{"formula": "La5Bi2Sb2", "sg": "Cmce", "xc": "r2SCAN+rVV10", "Bi 6p orbital occupancy per atom": 3.7, "occupied Bi 6p band centre relative to EF [eV]": -2.34, "Sb 5s orbital occupancy per atom": 1.5, "occupied Sb 5s band centre relative to EF [eV]": -9.43, "Sb 5p orbital occupancy per atom": 3.6, "occupied Sb 5p band centre relative to EF [eV]": -2.74}